First-principles data

NiRe2O8 (C2/m) | r2SCAN+U+rVV10 | nearest neighbours (Re–O): 1.71 Å | nearest neighbours (Ni–O): 2.01 Å
monoclinic Na3ScF6 | r2SCAN | nearest neighbours (Sc–F): 2.01 Å | nearest neighbours (Na–F): 2.21 Å
Sc3Ir7B2 (Cmmm) | r2SCAN | nearest neighbours (Ir–B): 2.02 Å | nearest neighbours (Sc–Ir): 2.80 Å
Ba3MgUS6 (R-3c) | r2SCAN+rVV10 | nearest neighbours (Mg–S): 2.60 Å | nearest neighbours (U–S): 2.73 Å | nearest neighbours (Ba–S): 3.14 Å
SrB2O4 (Cc) | r2SCAN | nearest neighbours (B–O): 1.34 Å | nearest neighbours (Sr–O): 2.57 Å
ordered Sr0.5Ca0.5Ni4Sn2 (I422) | r2SCAN | nearest neighbours (Ni–Ni): 2.49 Å | nearest neighbours (Ni–Sn): 2.56 Å | nearest neighbours (Ca–Ni): 3.06 Å | nearest neighbours (Sr–Ni): 3.10 Å
C12H22Si2 (P21/c) | r2SCAN+rVV10 | nearest neighbours (C–H): 1.09 Å | nearest neighbours (C–C): 1.39 Å | nearest neighbours (Si–C): 1.87 Å
NaAg2PtCl8 (P2/m) | r2SCAN+rVV10 | nearest neighbours (Pt–Cl): 2.33 Å | nearest neighbours (Ag–Cl): 2.51 Å | nearest neighbours (Na–Cl): 2.75 Å
Zr3RhPt2ZnAl2 (Amm2) | r2SCAN | nearest neighbours (Rh–Al): 2.52 Å | nearest neighbours (Rh–Zn): 2.63 Å | nearest neighbours (Pt–Al): 2.68 Å | nearest neighbours (Zr–Pt): 2.80 Å
SrAgZnSn2 (I-4m2) | r2SCAN | nearest neighbours (Ag–Sn): 2.77 Å | nearest neighbours (Zn–Sn): 2.77 Å | nearest neighbours (Sr–Sn): 3.56 Å
W2Ni3Ir4 (C2/m) | r2SCAN | nearest neighbours (Ir–Ir): 2.57 Å | nearest neighbours (W–Ni): 2.58 Å | nearest neighbours (Ni–Ir): 2.62 Å
Ca9B2C4Cl8 (Cmcm) | r2SCAN | nearest neighbours (B–C): 1.45 Å | nearest neighbours (Ca–B): 2.46 Å | nearest neighbours (Ca–C): 2.47 Å | nearest neighbours (Ca–Cl): 2.72 Å
Mn6AlGe (Pm-3) | r2SCAN | nearest neighbours (Mn–Mn): 2.34 Å | nearest neighbours (Mn–Ge): 2.69 Å | nearest neighbours (Mn–Al): 2.72 Å
C13H13BrN2O2 (P21) | r2SCAN+rVV10 | nearest neighbours (H–N): 1.01 Å | nearest neighbours (C–H): 1.08 Å | nearest neighbours (C–N): 1.16 Å | nearest neighbours (C–O): 1.21 Å | nearest neighbours (C–C): 1.39 Å | nearest neighbours (C–Br): 1.90 Å
Tl3Mn2VTe6 (C2/m) | r2SCAN+rVV10 | nearest neighbours (V–Te): 2.79 Å | nearest neighbours (Mn–Te): 2.81 Å | nearest neighbours (Tl–Te): 3.31 Å
SrAl2Ge2 (Pnma) | r2SCAN | nearest neighbours (Al–Ge): 2.51 Å | nearest neighbours (Sr–Ge): 3.21 Å